Relaxed structures from a DFT study of these cases:
- a Ga vacancy with added 3 H near the interface of pseudomorphic Al0.25Ga0.75N on GaN(0001)
- a Ga vacancy near the interface of pseudomorphic Al0.25Ga0.75N on GaN(0001)

They can include metastable forms and reference structures, such as a clean host or a free molecule. Learned potentials proposed many of the starting structures, and made any amorphous part.

A periodic cell (Al20Ga139H3N160, charge +1, net moment 1 μB), relaxed in r2SCAN:
322
Lattice="12.7344 0 0 0 11.0283 0 0 0 25.7721" pbc="T T T"
N 3.182 1.839 0.674
N 6.365 1.841 0.721
N 9.549 1.839 0.675
N 12.733 1.841 0.718
N 1.588 4.595 0.719
N 4.775 4.595 0.722
N 7.956 4.595 0.722
N 11.143 4.595 0.72
N 3.181 7.355 0.721
N 6.365 7.353 0.676
N 9.549 7.355 0.721
N 12.732 7.353 0.674
N 1.592 10.109 0.718
N 4.772 10.109 0.721
N 7.959 10.11 0.722
N 11.14 10.109 0.72
Ga 1.595 0.923 1.345
Ga 4.768 0.923 1.347
Ga 7.963 0.923 1.348
Ga 11.136 0.923 1.346
Ga 3.181 3.671 1.347
Ga 9.549 3.671 1.347
Ga 1.584 6.437 1.347
Ga 4.778 6.437 1.347
Ga 7.952 6.437 1.348
Ga 11.146 6.437 1.347
Ga 6.365 9.185 1.348
Ga 12.733 9.185 1.346
Ga 6.365 3.677 1.359
Ga 12.733 3.677 1.358
Ga 3.181 9.191 1.358
Ga 9.55 9.191 1.359
N 1.593 0.92 3.299
N 4.772 0.92 3.3
N 7.96 0.92 3.301
N 11.14 0.92 3.3
N -0.001 3.676 3.307
N 3.182 3.674 3.3
N 6.366 3.677 3.308
N 9.55 3.675 3.3
N 1.589 6.435 3.3
N 4.776 6.435 3.301
N 7.956 6.435 3.301
N 11.143 6.435 3.3
N -0.001 9.188 3.299
N 3.182 9.191 3.307
N 6.366 9.188 3.301
N 9.55 9.191 3.308
Ga -0.001 1.837 3.935
Ga 3.182 1.838 3.939
Ga 6.366 1.837 3.936
Ga 9.55 1.839 3.939
Ga 1.592 4.596 3.935
Ga 4.773 4.596 3.936
Ga 7.959 4.596 3.937
Ga 11.141 4.596 3.936
Ga -0.001 7.353 3.939
Ga 3.183 7.352 3.936
Ga 6.366 7.352 3.94
Ga 9.55 7.352 3.937
Ga 1.59 10.11 3.935
Ga 4.775 10.11 3.936
Ga 7.957 10.11 3.936
Ga 11.143 10.11 3.936
N 0.001 1.838 5.89
N 3.183 1.838 5.892
N 6.367 1.838 5.891
N 9.551 1.838 5.893
N 1.592 4.595 5.89
N 4.775 4.595 5.892
N 7.959 4.595 5.892
N 11.142 4.595 5.892
N 0 7.352 5.893
N 3.184 7.352 5.891
N 6.368 7.352 5.894
N 9.551 7.352 5.892
N 1.592 10.11 5.89
N 4.776 10.109 5.891
N 7.959 10.109 5.892
N 11.143 10.109 5.891
Ga 1.591 0.918 6.524
Ga 4.775 0.919 6.523
Ga 7.959 0.919 6.522
Ga 11.144 0.919 6.523
Ga 0.001 3.676 6.523
Ga 3.183 3.676 6.523
Ga 6.367 3.676 6.524
Ga 9.551 3.676 6.524
Ga 1.592 6.432 6.523
Ga 4.775 6.433 6.524
Ga 7.96 6.433 6.525
Ga 11.143 6.433 6.524
Ga 0.001 9.191 6.523
Ga 3.183 9.19 6.523
Ga 6.367 9.19 6.524
Ga 9.552 9.19 6.524
N 1.592 0.918 8.48
N 4.775 0.918 8.479
N 7.96 0.919 8.478
N 11.145 0.919 8.479
N 0.002 3.675 8.482
N 3.183 3.675 8.479
N 6.368 3.675 8.484
N 9.551 3.676 8.482
N 1.593 6.432 8.479
N 4.776 6.433 8.482
N 7.96 6.432 8.484
N 11.143 6.433 8.482
N 0.002 9.19 8.479
N 3.184 9.19 8.481
N 6.367 9.189 8.482
N 9.553 9.19 8.484
Ga 0.002 1.836 9.112
Ga 3.184 1.837 9.11
Ga 6.367 1.834 9.109
Ga 9.552 1.836 9.107
Ga 1.594 4.595 9.112
Ga 4.773 4.593 9.107
Ga 7.961 4.594 9.112
Ga 11.144 4.594 9.109
Ga 0.003 7.353 9.108
Ga 3.183 7.351 9.109
Ga 6.368 7.351 9.109
Ga 9.553 7.351 9.112
Ga 1.592 10.11 9.113
Ga 4.775 10.11 9.109
Ga 7.959 10.111 9.107
Ga 11.147 10.11 9.11
N 0.003 1.835 11.072
N 3.184 1.836 11.067
N 6.367 1.83 11.069
N 9.553 1.834 11.064
N 1.596 4.596 11.072
N 4.771 4.592 11.066
N 7.962 4.594 11.077
N 11.145 4.594 11.068
N 3.184 7.35 11.069
N 9.554 7.35 11.077
N 0.005 7.353 11.064
N 6.369 7.351 11.072
N 1.593 10.11 11.072
N 4.777 10.11 11.069
N 7.959 10.113 11.066
N 11.151 10.112 11.069
Ga 1.595 0.918 11.705
Ga 4.772 0.918 11.703
Ga 7.962 0.92 11.702
Ga 11.146 0.92 11.703
Ga 0.004 3.674 11.693
Ga 3.182 3.671 11.704
Ga 6.361 3.669 11.682
Ga 9.559 3.668 11.694
Ga 1.593 6.432 11.703
Ga 4.772 6.428 11.691
Ga 7.961 6.432 11.694
Ga 11.154 6.431 11.694
Ga 0.004 9.188 11.704
Ga 3.185 9.189 11.694
Ga 6.369 9.195 11.69
Ga 9.555 9.199 11.682
N 0.002 3.676 13.645
N 6.359 3.666 13.634
N 3.188 9.186 13.647
N 9.556 9.202 13.634
N 1.624 0.934 13.67
N 4.743 0.932 13.668
N 7.992 0.937 13.669
N 11.116 0.938 13.667
N 3.183 3.637 13.67
N 9.559 3.634 13.659
N 1.566 6.449 13.669
N 4.804 6.442 13.656
N 7.939 6.445 13.689
N 11.185 6.448 13.66
N 0.004 9.153 13.669
N 6.373 9.16 13.656
Ga 7.958 4.571 14.224
Al 6.365 7.353 14.208
Ga 9.573 7.365 14.224
Ga 0.004 1.838 14.281
Al 3.183 1.834 14.269
Ga 6.364 1.829 14.276
Al 9.556 1.833 14.265
Ga 1.593 4.593 14.28
Ga 4.773 4.59 14.276
Ga 11.147 4.594 14.274
Ga 3.186 7.349 14.277
Al 0.01 7.353 14.265
Ga 1.597 10.108 14.282
Ga 4.777 10.106 14.277
Ga 7.963 10.111 14.276
Ga 11.153 10.115 14.276
N 6.187 7.455 16.102
N 3.182 1.834 16.167
N 9.553 1.836 16.165
N 0.004 1.879 16.241
N 6.359 1.854 16.239
N 7.911 4.449 16.192
N 1.558 4.578 16.241
N 4.801 4.569 16.242
N 11.17 4.581 16.239
N 0.006 7.355 16.165
N 3.181 7.383 16.241
N 9.655 7.467 16.191
N 1.629 10.09 16.242
N 4.745 10.088 16.241
N 7.997 10.096 16.242
N 11.129 10.107 16.238
H 7.87 5.425 16.47
H 8.79 7.015 16.471
Ga 1.597 0.92 16.849
Ga 11.149 0.931 16.848
Al 0.004 3.675 16.844
Ga 0.009 9.188 16.85
Al 3.184 9.187 16.847
Ga 4.759 0.918 16.852
Ga 7.966 0.929 16.851
Al 6.32 3.63 16.855
Ga 9.581 3.647 16.858
Ga 3.17 3.661 16.851
Ga 1.583 6.431 16.851
Ga 4.747 6.404 16.877
Ga 11.186 6.424 16.858
Ga 6.379 9.227 16.877
Al 9.572 9.253 16.854
H 7.884 6.473 17.91
N 6.36 3.674 18.738
N 12.728 3.68 18.735
N 3.183 9.189 18.738
N 9.55 9.198 18.737
N 1.622 0.939 18.805
N 4.738 0.939 18.806
N 7.99 0.94 18.806
N 11.108 0.943 18.804
N 3.18 3.639 18.806
N 9.546 3.641 18.805
N 4.802 6.45 18.818
N 1.554 6.452 18.805
N 11.171 6.455 18.805
N 6.366 9.158 18.818
N 12.733 9.153 18.805
N 7.913 6.459 18.925
Ga 0 1.848 19.417
Al 3.178 1.839 19.416
Ga 6.362 1.837 19.424
Al 9.551 1.835 19.418
Ga 1.581 4.592 19.419
Ga 4.772 4.586 19.43
Ga 7.946 4.55 19.443
Ga 11.149 4.592 19.424
Al 0.002 7.356 19.418
Ga 3.17 7.362 19.424
Ga 9.583 7.386 19.442
Ga 1.596 10.109 19.417
Ga 4.758 10.113 19.425
Ga 7.966 10.113 19.431
Ga 11.144 10.115 19.421
Al 6.32 7.379 19.457
N 3.181 1.84 21.302
N 9.548 1.841 21.302
N 6.358 7.357 21.324
N 12.73 7.354 21.301
N 6.364 1.878 21.374
N 12.732 1.878 21.37
N 1.555 4.577 21.371
N 4.805 4.577 21.378
N 7.921 4.576 21.381
N 11.171 4.579 21.373
N 3.179 7.391 21.374
N 9.548 7.394 21.38
N 1.622 10.091 21.37
N 4.739 10.092 21.375
N 7.99 10.093 21.378
N 11.107 10.092 21.372
Ga 1.595 0.924 21.982
Ga 4.763 0.926 21.986
Ga 7.964 0.927 21.988
Ga 11.135 0.926 21.984
Ga 3.177 3.668 21.986
Al 6.361 3.675 21.992
Ga 9.551 3.668 21.99
Al 12.732 3.677 21.983
Ga 1.58 6.437 21.985
Ga 4.771 6.436 21.995
Ga 7.948 6.44 21.995
Ga 11.15 6.438 21.99
Al 3.179 9.192 21.985
Ga 6.363 9.192 21.996
Al 9.55 9.196 21.991
Ga 12.733 9.184 21.983
N 1.624 0.94 23.933
N 4.738 0.941 23.936
N 7.992 0.941 23.937
N 11.105 0.941 23.934
N 3.18 3.637 23.936
N 9.548 3.637 23.938
N 6.364 3.677 23.877
N 12.731 3.678 23.871
N 1.554 6.454 23.935
N 4.806 6.454 23.941
N 7.922 6.455 23.939
N 11.175 6.455 23.937
N 3.181 9.191 23.873
N 6.365 9.153 23.942
N 9.548 9.192 23.876
N 12.732 9.151 23.934
Ga 6.364 1.843 24.546
Ga 12.732 1.844 24.542
Ga 1.585 4.594 24.543
Ga 4.775 4.593 24.547
Ga 7.952 4.593 24.547
Ga 11.145 4.594 24.545
Ga 3.179 7.359 24.546
Ga 9.549 7.359 24.547
Ga 1.593 10.109 24.542
Ga 4.767 10.109 24.546
Ga 7.961 10.11 24.547
Ga 11.138 10.109 24.544
Al 3.18 1.839 24.551
Al 9.549 1.839 24.553
Al 6.364 7.354 24.555
Al 12.732 7.354 24.552

A periodic cell (Al20Ga139H3N160, charge +1, net moment 1 μB), relaxed in r2SCAN:
322
Lattice="12.7344 0 0 0 11.0283 0 0 0 25.7721" pbc="T T T"
N 3.181 1.837 0.671
N 6.364 1.839 0.719
N 9.548 1.837 0.673
N 12.731 1.839 0.716
N 1.587 4.594 0.717
N 4.774 4.594 0.719
N 7.954 4.593 0.719
N 11.141 4.594 0.719
N 3.18 7.354 0.717
N 6.364 7.351 0.673
N 9.548 7.353 0.719
N 12.732 7.352 0.672
N 1.59 10.108 0.716
N 4.771 10.107 0.717
N 7.958 10.107 0.718
N 11.138 10.107 0.717
Ga 1.594 0.921 1.343
Ga 4.766 0.921 1.344
Ga 7.961 0.921 1.346
Ga 11.135 0.921 1.344
Ga 3.18 3.669 1.344
Ga 9.548 3.669 1.345
Ga 1.583 6.436 1.344
Ga 4.777 6.436 1.345
Ga 7.951 6.436 1.346
Ga 11.145 6.436 1.345
Ga 6.364 9.184 1.345
Ga 12.732 9.184 1.344
Ga 6.364 3.675 1.357
Ga 12.732 3.675 1.356
Ga 3.18 9.19 1.355
Ga 9.548 9.19 1.357
N 1.59 0.921 3.296
N 4.77 0.92 3.297
N 7.958 0.92 3.299
N 11.138 0.92 3.297
N 3.18 3.674 3.297
N 6.364 3.677 3.306
N 9.548 3.675 3.298
N 12.731 3.676 3.305
N 1.587 6.435 3.297
N 4.774 6.435 3.298
N 7.954 6.435 3.299
N 11.141 6.435 3.298
N 3.18 9.191 3.304
N 6.364 9.189 3.298
N 9.548 9.191 3.305
N 12.731 9.189 3.297
Ga 3.18 1.838 3.936
Ga 6.364 1.838 3.934
Ga 9.548 1.839 3.937
Ga 12.732 1.838 3.933
Ga 1.59 4.596 3.933
Ga 4.771 4.596 3.934
Ga 7.957 4.596 3.934
Ga 11.139 4.596 3.934
Ga 3.18 7.352 3.933
Ga 6.364 7.353 3.938
Ga 9.548 7.352 3.934
Ga 12.732 7.353 3.937
Ga 1.588 10.111 3.933
Ga 4.773 10.11 3.934
Ga 7.955 10.11 3.934
Ga 11.141 10.11 3.934
N 3.18 1.84 5.89
N 6.364 1.84 5.889
N 9.548 1.84 5.891
N 12.732 1.839 5.888
N 1.589 4.597 5.888
N 4.772 4.597 5.889
N 7.956 4.597 5.89
N 11.139 4.597 5.889
N 3.181 7.354 5.888
N 6.364 7.354 5.892
N 9.548 7.354 5.89
N 12.731 7.354 5.89
N 1.589 10.112 5.888
N 4.773 10.111 5.889
N 7.956 10.111 5.89
N 11.14 10.111 5.889
Ga 1.588 0.921 6.522
Ga 4.772 0.921 6.521
Ga 7.956 0.921 6.521
Ga 11.14 0.921 6.521
Ga 3.18 3.678 6.521
Ga 6.364 3.678 6.521
Ga 9.548 3.678 6.522
Ga 12.732 3.677 6.521
Ga 1.589 6.434 6.52
Ga 4.772 6.435 6.522
Ga 7.956 6.435 6.523
Ga 11.139 6.435 6.522
Ga 3.18 9.192 6.52
Ga 6.364 9.193 6.522
Ga 9.548 9.192 6.522
Ga 12.732 9.193 6.521
N 1.589 0.922 8.478
N 4.772 0.923 8.478
N 7.956 0.923 8.477
N 11.14 0.923 8.478
N 3.18 3.678 8.477
N 6.364 3.679 8.481
N 9.547 3.679 8.479
N 12.732 3.678 8.479
N 1.589 6.435 8.476
N 4.772 6.436 8.479
N 7.956 6.436 8.481
N 11.139 6.436 8.479
N 3.18 9.194 8.479
N 6.364 9.193 8.48
N 9.548 9.193 8.482
N 12.732 9.194 8.477
Ga 3.18 1.841 9.108
Ga 6.364 1.839 9.108
Ga 9.548 1.84 9.106
Ga 12.732 1.84 9.11
Ga 1.59 4.598 9.109
Ga 4.769 4.597 9.106
Ga 7.957 4.598 9.109
Ga 11.141 4.598 9.106
Ga -0.001 7.356 9.105
Ga 3.179 7.355 9.106
Ga 6.364 7.355 9.107
Ga 9.549 7.354 9.109
Ga 1.588 10.114 9.11
Ga 4.771 10.114 9.107
Ga 7.955 10.114 9.107
Ga 11.143 10.114 9.108
N 3.18 1.842 11.064
N 6.364 1.838 11.069
N 9.548 1.841 11.064
N 12.732 1.839 11.07
N 1.591 4.6 11.069
N 4.767 4.598 11.065
N 7.958 4.6 11.073
N 11.141 4.599 11.065
N 0 7.358 11.061
N 3.178 7.355 11.065
N 6.363 7.356 11.07
N 9.549 7.354 11.074
N 1.587 10.115 11.069
N 4.772 10.116 11.067
N 7.954 10.118 11.066
N 11.145 10.117 11.067
Ga 1.59 0.923 11.703
Ga 4.768 0.924 11.701
Ga 7.957 0.926 11.702
Ga 11.14 0.925 11.701
Ga 0 3.679 11.691
Ga 3.178 3.676 11.702
Ga 6.359 3.678 11.682
Ga 9.553 3.676 11.692
Ga 1.588 6.437 11.699
Ga 4.765 6.434 11.689
Ga 7.955 6.438 11.692
Ga 11.15 6.435 11.691
Ga 3.179 9.194 11.69
Ga 6.362 9.201 11.691
Ga 9.55 9.203 11.681
Ga 12.733 9.193 11.701
N 6.358 3.68 13.636
N 12.732 3.68 13.643
N 3.18 9.194 13.643
N 9.55 9.205 13.634
N 1.619 0.941 13.667
N 4.74 0.942 13.667
N 7.987 0.944 13.67
N 11.109 0.944 13.667
N 3.179 3.643 13.667
N 9.554 3.646 13.659
N 1.559 6.453 13.663
N 4.793 6.45 13.652
N 7.926 6.463 13.683
N 11.181 6.452 13.656
N 6.362 9.168 13.656
N 12.732 9.159 13.666
Ga 7.957 4.601 14.236
Al 6.342 7.366 14.207
Ga 9.569 7.367 14.222
Ga -0.001 1.843 14.279
Al 3.178 1.842 14.267
Ga 6.361 1.841 14.276
Al 9.549 1.844 14.264
Ga 1.589 4.599 14.278
Ga 4.768 4.598 14.275
Ga 11.145 4.599 14.273
Al 0.005 7.358 14.261
Ga 3.174 7.357 14.273
Ga 1.589 10.115 14.279
Ga 4.768 10.117 14.275
Ga 7.956 10.116 14.273
Ga 11.145 10.119 14.275
N 6.256 7.399 16.115
N 3.178 1.839 16.165
N 9.552 1.834 16.166
N 0 1.878 16.239
N 6.356 1.861 16.239
N 7.925 4.356 16.171
N 1.558 4.581 16.239
N 4.795 4.579 16.241
N 11.179 4.581 16.239
N 0.012 7.36 16.159
N 3.171 7.392 16.235
N 9.665 7.445 16.19
N 1.621 10.096 16.239
N 4.74 10.09 16.237
N 7.987 10.091 16.239
N 11.116 10.1 16.237
H 7.062 6.863 16.42
H 8.862 6.895 16.475
Ga 1.594 0.923 16.847
Ga 4.75 0.915 16.849
Ga 7.96 0.927 16.85
Ga 11.149 0.925 16.849
Al 0.007 3.674 16.843
Ga 3.168 3.664 16.849
Ga 1.585 6.438 16.846
Ga 0.005 9.189 16.847
Al 3.175 9.192 16.842
Al 6.308 3.644 16.869
Ga 9.595 3.654 16.872
Ga 4.723 6.421 16.859
Ga 11.206 6.425 16.855
Ga 6.361 9.219 16.858
Al 9.559 9.236 16.852
H 7.951 6.343 17.905
N 6.357 3.672 18.746
N 12.731 3.676 18.734
N 3.18 9.188 18.733
N 9.546 9.187 18.735
N 1.621 0.938 18.803
N 4.737 0.934 18.803
N 7.989 0.935 18.804
N 11.109 0.935 18.803
N 3.18 3.636 18.804
N 9.553 3.633 18.814
N 1.556 6.45 18.802
N 4.801 6.449 18.804
N 11.177 6.449 18.803
N 6.365 9.147 18.804
N 12.732 9.15 18.802
N 7.925 6.43 18.917
Ga 0 1.844 19.417
Al 3.178 1.836 19.415
Ga 6.359 1.831 19.422
Al 9.552 1.826 19.419
Ga 1.583 4.59 19.417
Ga 4.769 4.589 19.428
Ga 11.154 4.588 19.427
Al 0.005 7.354 19.417
Ga 3.172 7.361 19.42
Al 6.328 7.365 19.437
Ga 9.586 7.374 19.438
Ga 1.595 10.107 19.415
Ga 4.759 10.105 19.418
Ga 7.962 10.104 19.423
Ga 11.142 10.107 19.419
Ga 7.949 4.532 19.457
N 3.181 1.836 21.299
N 9.548 1.834 21.302
N 6.364 7.349 21.308
N 12.731 7.35 21.3
N 6.363 1.872 21.372
N 12.731 1.874 21.369
N 1.556 4.574 21.369
N 4.805 4.574 21.376
N 7.923 4.566 21.39
N 11.172 4.575 21.375
N 3.181 7.388 21.37
N 9.549 7.388 21.376
N 1.622 10.088 21.368
N 4.74 10.086 21.369
N 7.989 10.087 21.371
N 11.106 10.087 21.369
Ga 1.595 0.92 21.98
Ga 4.763 0.919 21.983
Ga 7.963 0.92 21.985
Ga 11.135 0.92 21.982
Al -0.001 3.673 21.983
Ga 3.178 3.665 21.983
Al 6.359 3.669 21.993
Ga 9.554 3.66 21.993
Ga 1.582 6.434 21.983
Ga 4.775 6.433 21.99
Ga 7.949 6.433 21.992
Ga 11.151 6.434 21.989
Al 3.179 9.188 21.981
Ga 6.363 9.183 21.988
Al 9.549 9.191 21.986
Ga 12.733 9.181 21.981
N 1.623 0.938 23.931
N 4.737 0.937 23.933
N 7.991 0.937 23.934
N 11.105 0.937 23.933
N 3.18 3.634 23.933
N 9.549 3.633 23.939
N 6.362 3.673 23.877
N 12.731 3.675 23.87
N 1.554 6.452 23.933
N 4.807 6.452 23.936
N 7.921 6.451 23.937
N 11.175 6.452 23.936
N 6.364 9.148 23.935
N 12.731 9.148 23.932
N 3.18 9.188 23.869
N 9.547 9.188 23.872
Al 3.18 1.836 24.549
Ga 6.363 1.839 24.544
Ga 12.732 1.841 24.54
Ga 1.585 4.591 24.541
Ga 4.774 4.59 24.544
Ga 7.952 4.589 24.545
Ga 11.145 4.591 24.544
Ga 3.179 7.356 24.542
Ga 9.549 7.356 24.544
Al 12.732 7.351 24.55
Ga 1.593 10.106 24.54
Ga 4.767 10.105 24.542
Ga 7.96 10.105 24.544
Ga 11.137 10.105 24.541
Al 9.549 1.835 24.552
Al 6.364 7.351 24.552

A periodic cell (Al20Ga139H3N160, charge +1, net moment 1 μB), relaxed in r2SCAN:
322
Lattice="12.7344 0 0 0 11.0283 0 0 0 25.7721" pbc="T T T"
N 3.18 1.838 0.668
N 6.363 1.839 0.716
N 9.547 1.837 0.671
N 12.73 1.839 0.714
N 1.587 4.594 0.715
N 4.773 4.594 0.715
N 7.954 4.594 0.716
N 11.14 4.594 0.716
N 3.18 7.353 0.714
N 6.364 7.351 0.67
N 9.547 7.353 0.716
N 12.731 7.351 0.67
N 1.59 10.107 0.714
N 4.77 10.107 0.714
N 7.957 10.107 0.715
N 11.137 10.107 0.715
Ga 1.593 0.921 1.338
Ga 4.766 0.921 1.339
Ga 7.96 0.921 1.34
Ga 11.134 0.921 1.339
Ga 3.18 3.67 1.339
Ga 9.547 3.67 1.34
Ga 1.583 6.436 1.339
Ga 4.777 6.435 1.34
Ga 7.95 6.435 1.341
Ga 11.144 6.436 1.34
Ga 6.363 9.183 1.34
Ga 12.73 9.183 1.339
Ga 6.363 3.676 1.352
Ga 12.73 3.676 1.351
Ga 3.18 9.189 1.35
Ga 9.547 9.189 1.352
N 1.589 0.919 3.292
N 4.769 0.919 3.294
N 7.956 0.919 3.296
N 11.136 0.919 3.294
N 3.18 3.674 3.294
N 6.363 3.676 3.303
N 9.546 3.674 3.296
N 12.729 3.676 3.302
N 1.585 6.434 3.294
N 4.773 6.434 3.295
N 7.952 6.433 3.296
N 11.139 6.434 3.296
N 3.179 9.189 3.301
N 6.363 9.187 3.295
N 9.546 9.189 3.303
N 12.729 9.187 3.294
Ga 3.179 1.837 3.93
Ga 6.362 1.837 3.928
Ga 9.546 1.838 3.931
Ga 12.73 1.836 3.927
Ga 1.588 4.595 3.927
Ga 4.77 4.595 3.93
Ga 7.955 4.595 3.931
Ga 11.137 4.595 3.93
Ga 3.179 7.35 3.928
Ga 6.363 7.351 3.934
Ga 9.546 7.35 3.93
Ga 12.73 7.351 3.932
Ga 1.586 10.109 3.926
Ga 4.772 10.109 3.928
Ga 7.953 10.108 3.929
Ga 11.139 10.108 3.928
N 3.178 1.838 5.885
N 6.362 1.838 5.885
N 9.546 1.838 5.887
N 12.73 1.837 5.883
N 1.587 4.595 5.883
N 4.771 4.596 5.888
N 7.954 4.596 5.889
N 11.136 4.595 5.888
N 3.179 7.35 5.885
N 6.363 7.351 5.891
N 9.544 7.35 5.889
N 12.728 7.351 5.887
N 1.586 10.109 5.882
N 4.771 10.108 5.885
N 7.953 10.107 5.887
N 11.137 10.108 5.885
Ga 1.586 0.918 6.514
Ga 4.769 0.919 6.513
Ga 7.953 0.918 6.512
Ga 11.139 0.918 6.513
Ga 3.178 3.676 6.514
Ga 6.362 3.676 6.518
Ga 9.545 3.676 6.518
Ga 12.73 3.675 6.514
Ga 1.587 6.431 6.515
Ga 4.77 6.433 6.519
Ga 7.954 6.432 6.522
Ga 11.136 6.433 6.519
Ga 3.177 9.19 6.513
Ga 6.361 9.189 6.518
Ga 9.546 9.188 6.518
Ga 12.73 9.19 6.513
N 1.586 0.918 8.471
N 4.767 0.919 8.47
N 7.953 0.918 8.468
N 11.139 0.918 8.47
N 3.177 3.677 8.472
N 6.362 3.675 8.482
N 9.544 3.675 8.479
N 12.73 3.676 8.474
N 1.586 6.431 8.472
N 4.771 6.435 8.48
N 7.953 6.432 8.486
N 11.134 6.434 8.48
N 3.175 9.19 8.472
N 6.36 9.188 8.479
N 9.545 9.187 8.48
N 12.731 9.189 8.47
Ga 3.175 1.839 9.1
Ga 6.36 1.831 9.098
Ga 9.546 1.831 9.096
Ga 12.731 1.837 9.102
Ga 1.587 4.595 9.104
Ga 4.765 4.595 9.102
Ga 7.955 4.593 9.107
Ga 11.139 4.594 9.101
Ga 3.174 7.352 9.102
Ga 6.361 7.353 9.111
Ga 9.545 7.351 9.112
Ga 12.731 7.353 9.1
Ga 1.584 10.111 9.104
Ga 4.764 10.11 9.097
Ga 7.952 10.112 9.098
Ga 11.143 10.11 9.098
N 3.174 1.842 11.056
N 6.359 1.826 11.058
N 9.548 1.827 11.052
N 12.731 1.838 11.061
N 1.588 4.597 11.064
N 4.765 4.596 11.063
N 7.956 4.589 11.086
N 11.137 4.594 11.062
N 9.537 7.348 11.088
N 3.174 7.351 11.061
N 6.368 7.352 11.086
N 12.729 7.352 11.056
N 1.582 10.112 11.064
N 4.761 10.112 11.055
N 7.95 10.117 11.058
N 11.146 10.109 11.055
Ga 1.587 0.92 11.699
Ga 4.757 0.919 11.688
Ga 7.954 0.923 11.697
Ga 11.146 0.916 11.689
Ga 3.174 3.675 11.701
Ga 6.349 3.662 11.667
Ga 9.558 3.658 11.677
Ga 12.732 3.675 11.69
Ga 1.583 6.432 11.696
Ga 4.759 6.431 11.689
Ga 7.951 6.417 11.688
Ga 11.146 6.429 11.688
Ga 3.172 9.191 11.686
Ga 6.355 9.211 11.681
Ga 9.547 9.209 11.67
Ga 12.731 9.187 11.697
N 6.319 3.631 13.612
N 9.595 3.581 13.635
N 12.729 3.682 13.64
N 11.174 6.448 13.649
N 3.167 9.188 13.638
N 6.335 9.23 13.643
N 9.559 9.256 13.617
N 1.616 0.939 13.662
N 4.706 0.937 13.651
N 11.14 0.928 13.651
N 7.984 0.953 13.667
N 3.178 3.649 13.664
N 1.552 6.447 13.659
N 4.788 6.458 13.65
N 7.918 6.662 13.707
N 12.732 9.148 13.662
Al 6.264 7.466 14.219
Ga 9.63 7.451 14.24
Ga 0.007 1.847 14.282
Al 3.164 1.849 14.269
Ga 6.315 1.78 14.288
Al 9.591 1.778 14.272
Ga 1.586 4.597 14.283
Ga 4.765 4.604 14.287
Ga 11.144 4.598 14.29
Al 0.004 7.35 14.265
Ga 3.157 7.354 14.279
Ga 1.582 10.113 14.282
Ga 4.732 10.132 14.283
Ga 7.951 10.127 14.28
Ga 11.165 10.123 14.281
Ga 7.958 4.118 14.39
H 7.909 6.018 14.51
N 6.259 7.423 16.111
N 3.173 1.84 16.162
N 9.563 1.827 16.163
N 0.002 1.877 16.238
N 6.34 1.863 16.239
N 7.921 4.487 16.2
N 1.556 4.577 16.239
N 4.799 4.58 16.238
N 11.173 4.571 16.24
N 0.005 7.352 16.162
N 3.17 7.389 16.235
N 9.772 7.53 16.163
N 1.616 10.092 16.238
N 4.728 10.095 16.239
N 7.98 10.104 16.237
N 11.122 10.105 16.239
H 7.087 6.887 16.373
Ga 7.957 0.947 16.846
Al 0.001 3.672 16.846
Ga 3.176 3.666 16.849
Al 6.368 3.687 16.849
Al 3.171 9.191 16.846
Ga 1.593 0.922 16.85
Ga 4.748 0.924 16.857
Ga 11.145 0.938 16.858
Ga 9.533 3.687 16.856
Ga 1.585 6.43 16.852
Ga 4.742 6.422 16.855
Ga 11.18 6.405 16.868
Ga 0 9.183 16.852
Ga 6.356 9.23 16.864
Al 9.547 9.267 16.875
H 8.016 6.331 17.867
N 6.363 3.675 18.739
N 12.731 3.677 18.735
N 3.178 9.189 18.734
N 9.544 9.201 18.747
N 1.621 0.938 18.804
N 4.734 0.937 18.807
N 7.987 0.942 18.802
N 11.11 0.939 18.808
N 3.181 3.638 18.803
N 9.551 3.635 18.808
N 11.178 6.448 18.808
N 1.557 6.451 18.804
N 4.806 6.452 18.799
N 6.363 9.157 18.804
N 12.73 9.15 18.805
N 7.938 6.444 18.88
Ga 0.001 1.847 19.419
Al 3.178 1.839 19.415
Ga 6.359 1.842 19.416
Al 9.55 1.835 19.415
Ga 1.584 4.59 19.416
Ga 4.777 4.589 19.418
Ga 7.952 4.552 19.437
Ga 11.147 4.585 19.424
Al 0.004 7.352 19.417
Ga 3.177 7.361 19.417
Al 6.345 7.364 19.416
Ga 9.579 7.376 19.429
Ga 1.594 10.107 19.416
Ga 4.758 10.108 19.419
Ga 7.957 10.116 19.427
Ga 11.143 10.112 19.424
N 3.18 1.838 21.3
N 9.548 1.837 21.3
N 6.368 7.351 21.294
N 12.732 7.352 21.3
N 6.363 1.875 21.369
N 12.732 1.876 21.371
N 1.556 4.576 21.369
N 4.806 4.576 21.369
N 7.923 4.572 21.379
N 11.172 4.575 21.373
N 3.183 7.389 21.368
N 9.55 7.392 21.372
N 1.622 10.09 21.369
N 4.739 10.088 21.37
N 7.988 10.091 21.373
N 11.108 10.09 21.372
Ga 1.596 0.922 21.979
Ga 4.764 0.922 21.979
Ga 7.962 0.925 21.982
Ga 11.134 0.924 21.981
Ga 3.18 3.668 21.979
Al 6.361 3.673 21.983
Ga 9.55 3.665 21.985
Al 12.733 3.676 21.981
Ga 1.584 6.435 21.979
Ga 4.78 6.436 21.98
Ga 7.951 6.435 21.984
Ga 11.15 6.436 21.984
Al 3.18 9.189 21.979
Ga 6.363 9.182 21.981
Al 9.548 9.193 21.983
Ga 12.733 9.182 21.981
N 1.623 0.938 23.931
N 4.737 0.938 23.931
N 7.99 0.939 23.933
N 11.104 0.939 23.932
N 3.18 3.636 23.931
N 9.548 3.635 23.935
N 6.363 3.675 23.871
N 12.731 3.676 23.869
N 1.554 6.453 23.931
N 4.808 6.453 23.93
N 7.921 6.453 23.932
N 11.174 6.453 23.933
N 6.364 9.148 23.931
N 12.731 9.149 23.932
N 3.18 9.189 23.867
N 9.547 9.19 23.87
Al 3.18 1.837 24.544
Ga 6.363 1.841 24.539
Al 9.547 1.837 24.548
Ga 12.731 1.842 24.537
Ga 1.585 4.592 24.537
Ga 4.775 4.592 24.538
Ga 7.951 4.591 24.538
Ga 11.144 4.592 24.539
Ga 3.181 7.356 24.537
Al 6.364 7.351 24.547
Ga 9.548 7.357 24.539
Al 12.732 7.352 24.546
Ga 1.593 10.106 24.537
Ga 4.768 10.106 24.537
Ga 7.959 10.107 24.538
Ga 11.136 10.107 24.538
